DFT results

Task: estimate the r2SCAN+U result for AlNiO2 in #166.
Answer: theoretical VBM–CBM gap 0.00 eV

Q: What does r²SCAN give for NaRuP2O8 in #148?
A: The D_calc is 3.43 g cm⁻³ and the E_coh per atom is 4.99 eV atom⁻¹.

Task: estimate the r²SCAN result for AgInTe2 in I-42d.
Answer: D_calc 5.82 g cm⁻³ and signed distance to the hull of all other phases (positive above) -45 meV per atom
As measured, it has a density of 6.12 g/cm³ (chalcopyrite, X-ray).

Task: estimate the r2SCAN+U result for NiLi2F5 in #12.
Answer: D_calc 3.32 g cm⁻³ and signed distance to the hull of all other phases (positive above) 24 meV per atom

Q: What does r²SCAN give for ordered Hg0.5Cd0.5Se in #154?
A: The ΔHf is -0.47 eV atom⁻¹.

Task: estimate the r2SCAN+U+rVV10 result for VNbRb2Br6 in #187.
Answer: ΔHf -1.43 eV atom⁻¹

Task: estimate the HSE result for Th3O2Te3Cl2 in #11.
Answer: theoretical Eg^dir 1.21 eV

Task: estimate the r2SCAN+U result for MnF3 in #20 (metal: Li).
Answer: cathodic limit vs. Li 4.36 V and Li capacity of the first reduction step 80 mAh/g

Task: estimate the r2SCAN+rVV10 result for VNbO3F3 in #5 (remark: the magnetic order is undecided).
Answer: maximum local magnetic moment 1.51 μ_B, volume magnetization μ0M 0.08 T and magnetic energy difference ΔE = E_other − EFM (lowest-energy other order) 0.0 meV per magnetic atom

Task: estimate the r2SCAN+U result for VLiSb2O7 in #2.
Answer: maximum local magnetic moment 1.50 μ_B, volume magnetization μ0M 0.00 T and magnetic energy difference ΔE = E_other − EFM (lowest-energy other order) -31.2 meV per magnetic atom

Task: estimate the r2SCAN+D4 result for SClF8As in #4.
Answer: magnetization M 0.00 μB/atom

Task: estimate the r²SCAN result for CsCrSnBi2 in Pm.
Answer: average volume per atom 38.0 Å³ per atom